When a Ti atom occupying a vanadium lattice site in Mg2VRh5B2 (P4/mbm, #127) (1 out of 4) is calculated with DFT (PBEsol), the substitution energy is -1.06 eV.
We ran DFT (PBEsol) on neutral Xe in an interstitial position in Eu3GaO6 (Cmc2_1, #36) (40-atom supercell) and found that its net spin moment of the cell is 72 μB and its largest spin moment on one atom is 6.089 μB.
We ran MACE-MPA-0+D3(BJ) (machine-learned potential) on Pt3Sn2SeS9 (Cm) and found that its lowest optical phonon at the zone centre (negative if imaginary) is 35.66 cm⁻¹.
We ran PBEsol+DMFT on a neutral Mg antisite on the Mn site in Mg3MnN3 (P3, #143) (42-atom supercell) and found that its largest lasting moment of a d shell in the paramagnet is 2.179 μB and its largest instantaneous moment of a d shell is 2.603 μB.
We ran HSE06+D3(BJ) on a Sb atom occupying a Se lattice site (site 3 of 7) in ordered TaWS0.5Se3.5 (P3m1, #156) (1 out of 21) and found that its density of states within about 0.4 eV of the Fermi level is 0.413 states/eV per atom.
We ran r²SCAN+D3(BJ) on CuBSTe (I2_12_12_1, #24) and found that its hole mass (harmonic mean over directions) is 0.400 m_e.
We ran HLE17 on K4AuBr2Cl (P2/m, #10) and found that its mean electron mass is 0.83 m_e.
We ran SevenNet-0 (machine-learned potential) on TiW3 (Immm, #71) and found that its volume is 16.0 Å³/atom.
When Mn substituting for Ru (next to 4 Al, 1 Pt, 5 Ru and 4 Ti) in TiRu2Pt2Al3 (P4mm) (1 in 8) is calculated with DFT (r2SCAN), the lattice constant a is 3.084 Å, the lattice constant c is 11.79 Å, the mean distance from the doped site to its 14 nearest neighbours is 2.783 Å and the change in volume per atom is -0.636 %.
When La2PdNiCu (P2_1/m, #11) is calculated with hybrid DFT (HSE06), the density of states within about 0.2 eV of the Fermi level is 0.522 states/eV per atom.
When a neutral Pd antisite on the Mg site (14-fold site) in Mg3Pd4Al (I4/mmm, #139) (32-atom cell, chemical potentials of the pure elements) is calculated with DFT (PBEsol), the defect formation energy is 0.71 eV.
We ran DFT (PBEsol) on InNiBi (F-43m, #216) and found that its elastic constant C44 is 22.01 GPa, its Poisson's ratio (Hill average) is 0.346, its longitudinal speed of sound in a polycrystal is 3.518 km/s, its transverse speed of sound in a polycrystal is 1.706 km/s and its elastic Debye temperature is 206.0 K.
We ran DFT (r2SCAN) on a nanosheet of BiInTe3 (P2_1/m, #11) (2-layer slab) and found that its calculated smallest direct gap is 0.791 eV.
We ran DFT (r2SCAN) on CaPd2InGa (100) (P4/nmm, #129) (d_slab = 4.3 Å) and found that its surface energy is 0.96 J/m2.
We ran MVS on RuCl2Br (Cc, #9) and found that its density of states within about 0.4 eV of the Fermi level is 0.691 states/eV per atom.
When Cs2MgMnF6 (P4/mmm, #123) is calculated with PBEsol+U, the volume is 15.3 Å³/atom.
When Bi substituting for P in Nb5B2P (Fmmm) (1 in 4) is calculated with DFT (r2SCAN), the density of states within about 0.4 eV of the Fermi level is 0.282 states/eV per atom.
When a (110)-oriented film of PdNi4 (thickness ≈ 8 Å, indexed as {210} in the underlying cubic cell, Pt substituted for the outermost Ni) is calculated with HSEsol, the calculated band gap is 0.00 eV.
When a Bi atom occupying a Sn lattice site in Y3RhPd2Sn3 (P31m, #157) (1 out of 9) is calculated with DFT-LDA (remark: doubtful: it includes the strain energy of another functional's geometry), the substitution energy is 0.55 eV.
When a (111)-oriented film of titanium trialuminide (TiAl3) (about 9 Å thick, with platinum in place of the outermost aluminum) is calculated with DFT-LDA, the work function is 4.72 eV.
We ran DFT (PBEsol) on LaRh4Ge2 (100) (P4_2/mnm, #136) (d_slab = 11.6 Å) and found that its density of states within about 0.2 eV of the Fermi level is 0.674 states/eV per atom.
When Ti3GeC (110) (Cmcm, #63) (d_slab = 6.0 Å) is calculated with vdW-DF2, the work function is 3.87 eV.
When A15 niobium-germanium (Pm-3n, #223) is calculated with PBEsol+SOC, the density of states within about 0.4 eV of the Fermi level is 1.134 states/eV per atom.
When a neutral Al interstitial in Ga6Al2NP7 (Cm) (48-atom cell) is calculated with r²SCAN0, the calculated widest gap near the Fermi level is 0.430 eV, the calculated gap between filled and empty levels is 0.000 eV, the net spin moment of the cell is 1 μB and the largest spin moment on one atom is 0.099 μB.
When SrAg2Te2 (I4/mmm, #139) is calculated with hybrid DFT (HSE06), the lattice constant a is 4.300 Å, the lattice constant c is 15.12 Å, the density is 6.632 g/cm³, the mean distance to the nearest neighbour is 3.039 Å and the mean distance from Te to its 4 nearest neighbours is 2.913 Å.
We ran DFT (PBEsol) on Sr6Zn5Al (100) (Cmmm, #65) (d_slab = 8.1 Å) and found that its density of states within about 0.2 eV of the Fermi level is 0.942 states/eV per atom.
When Ca6SeTeS4 (C2, #5) is calculated with PET-OMat-S (machine-learned potential), the transverse speed of sound in a polycrystal is 3.285 km/s and the elastic Debye temperature is 368.3 K.
When ordered Ga1.5Al0.5NAs (010) (Cm, #8) (d_slab = 5.3 Å) is calculated with r²SCAN+SOC, the ionization energy is 5.27 eV.
We ran DFT (PBEsol) on Ta3MoSi2 (110) (Fmm2, #42) (d_slab = 4.3 Å) and found that its surface energy is 2.51 J/m2.
When a neutral Ir-site vacancy (13-fold site) in Ti2Ir6B (P4/mmm, #123) (36-atom cell, chemical potentials of the pure elements) is calculated with SevenNet-0 (machine-learned potential), the defect formation energy is 1.48 eV.
When ordered Hg0.5Zn0.5Te (100) (Pna2_1, #33) (d_slab = 11.5 Å) is calculated with DFT (PBEsol), the surface energy is 0.21 J/m2.
When Y5Bi4Se (100) (I4/m, #87) (d_slab = 19.4 Å) is calculated with HISS (remark: doubtful: it includes the strain energy of another functional's geometry), the surface energy is 0.77 J/m2.